First-principles data

crystal, system, theory, remark, intensity-weighted average harmonic wavenumber [cm⁻¹]
amorphous SiO2 with 4.1 OH per nm², "band of the skeletal bend at Si bonded to C and three O (the lower in wavenumber of 2 such; 2 modes per cell) at the reacting site after the step O-H* + SiPh(OMe)3 → O-SiPh(OMe)2* + MeOH, 1.5 nm² cell", DFT (PBEsol), "such values missed their lab check in r2SCAN+rVV10; one small patch, and a learned potential made the glass; the product may have lower forms; less sure, as it couples to atoms that were held", 471
clean Si(001)-2×1, "band of the bend of GeH bonded to three Si (2 modes per cell) at the reacting site after the step AsH3(g) → AsH2* + H* (at neighbouring atoms of two dimers in one row (bare Si and bare Ge)), 2.4 nm² cell", rev-vdW-DF2, the product may have lower forms, 526